{"formula": "NiAsO4", "sg": "I41md", "case": "(100)-oriented surface, 9.3 Å film", "xc": "DFT (PBEsol)", "work function [eV]": 7.06}
{"formula": "Pd2Al", "case": "slab cut parallel to the (001) plane, about 15 Å thick", "xc": "DFT (PBEsol)", "work function [eV]": 4.88}
{"formula": "Ca2Cu3Ga2", "sg": "C2/m", "case": "Zn substituting for Ga, 1 in 8", "xc": "r2SCAN+SOC", "density of states within about 0.4 eV of the Fermi level [states/eV per atom]": 0.435}
{"formula": "CaPt4Au8", "sg": "C2/m", "case": "Au-site Ag (next to 6 Au and 4 Pt), 1 in 16", "xc": "r2SCAN+SOC", "remark": "doubtful: it includes the strain energy of another functional's geometry", "substitution energy [eV]": 0.06}
{"formula": "Zr2Ti2C3", "sg": "C2/m", "case": "(001)-oriented surface, 15.8 Å film", "xc": "WC", "density of states within about 0.2 eV of the Fermi level [states/eV per atom]": 0.615}
{"formula": "ScV2", "sg": "I4/mmm", "case": "(100)-oriented surface, 7.9 Å film", "xc": "DFT (PBEsol)", "surface energy [J/m²]": 2.14}
{"formula": "Ga4BAs3Sb2", "sg": "R3m", "case": "(11-20)-oriented surface, 4.0 Å film", "xc": "hybrid DFT (HSE06)", "theoretical smallest direct gap [eV]": 2.150}
{"formula": "Ta5VN10", "sg": "Amm2", "xc": "DFT (PBEsol)", "remark": "doubtful: the gap is so narrow that the bands may be inverted", "hole mass (harmonic mean over directions) [m_e]": 0.493}
{"formula": "BaAu3Si", "sg": "R3", "case": "neutral Au vacancy defect, 35-atom cell, from the pure elements", "xc": "DFT (PBEsol)", "formation energy [eV]": 0.51}
{"formula": "La4Ge2As", "sg": "I-42d", "case": "As-site Sb, 1 in 4", "xc": "HISS", "density of states within about 0.4 eV of the Fermi level [states/eV per atom]": 0.630}
{"formula": "La2S3", "sg": "C2/m", "case": "neutral S vacancy defect (site 2 of 2), 30-atom cell, La-rich", "xc": "PET-OMat-S (machine-learned potential)", "formation energy [eV]": 0.49}
{"formula": "Ti2ZnN MAX phase", "xc": "DFT (r2SCAN)", "lattice constant a [Å]": 3.004, "lattice constant c [Å]": 13.31}
{"formula": "rhombohedral NdAl3B4O12", "case": "neutral B vacancy defect (site 1 of 2), 40-atom cell, from the pure elements", "xc": "SevenNet-l3i5+D3(BJ) (machine-learned potential)", "formation energy [eV]": 10.91}
{"formula": "WC-type NbN", "case": "Nb-site Mo, 5.56% Mo", "xc": "vdW-DF-cx", "density of states within about 0.4 eV of the Fermi level [states/eV per atom]": 0.105}
{"formula": "CdZnSSe", "sg": "Pm", "case": "S-site Bi (site 1 of 4), 12.5% Bi", "xc": "DD-PBE0", "theoretical gap between filled and empty levels [eV]": 0.000, "net spin moment of the cell [μB]": 1, "largest spin moment on one atom [μB]": 0.248}
{"formula": "Nb4VIr5", "sg": "P4/mmm", "xc": "HISS", "density of states within about 0.2 eV of the Fermi level [states/eV per atom]": 0.631}